formula  symmetry  method  enthalpy of formation [eV per atom]
LiGaAl2O2N2  #26  HSE06 hybrid DFT  -1.9
Y11HfGe6Se6  C2  HSE06 hybrid DFT  -1.5
Ti3SnO  #221  r²SCAN+rVV10  -1.3
Li2NiGe  #216  r2SCAN meta-GGA  -0.3
Ti13Mo6N21  #162  r2SCAN meta-GGA  -1.4
La4PtGa3  #25  r²SCAN+rVV10  -0.8
Zr6AlTe  Cmcm  r2SCAN meta-GGA  -0.4
Ti5Pt2Cu3In3Sn2  Cm  r2SCAN meta-GGA  -0.4
CsTeO3F  P21/c  r²SCAN+rVV10  -1.7
Rb2NaInF6  #225  r2SCAN meta-GGA  -3.0
brownmillerite Sr2In2O5  #46  r2SCAN meta-GGA  -2.4
VCoP  #62  r2SCAN meta-GGA  -0.8